First-principles data

- Ca2VO3 (C2/m), neutral Ca vacancy, 48-atom cell, from the pure elements: HSE06 hybrid DFT (remark: doubtful: it includes the strain energy of another functional's geometry) formation enthalpy 3.8 eV
- (100)-oriented orthorhombic La₂TaN₃O surface (Immm), 4.0 Å film: HSE06 hybrid DFT valence band maximum below the vacuum level 3.4 eV
- tetragonal PrZnSbO (P4/nmm), neutral oxygen vacancy, 32-atom cell: DFT (PBEsol) mean outward relaxation of the nearest neighbours around the defect 0.116 Å, maximum host-atom displacement Δr_max 0.117 Å
- triclinic ordered CdS₀.₄Se₀.₄Te₀.₂ (P1), neutral copper at an interstitial site, 30-atom cell, from the pure elements: HSE06 hybrid DFT (remark: doubtful: it includes the strain energy of another functional's geometry) formation enthalpy 1.8 eV
- chalcopyrite AgInSe₂ (I4̄2d), platinum substituting for indium, 1 in 8: HSE06 hybrid DFT calculated width of the largest electronic gap close to E_F 0.208 eV, calculated electronic gap between occupied and empty levels 0.000 eV [measured: undoped AgInSe2 (I-42d): band gap = 1.23 eV (approximate)]
- monoclinic TaNbMoAl₉ intermetallic (Cm), neutral aluminum vacancy (next to 8 Al, 1 Mo and 3 Nb), 36-atom cell, from the pure elements: r2SCAN+rVV10 (remark: doubtful: it includes the strain energy of another functional's geometry) formation enthalpy 2.1 eV
- monoclinic ZrTiN (zirconium titanium nitride) (C2/m): DFT (PBEsol) incompressibility 169 GPa
- ε-InSe, carbon substituting for selenium (site 1 of 2), 1 in 16: HSE12 calculated electronic gap between occupied and empty levels 0.813 eV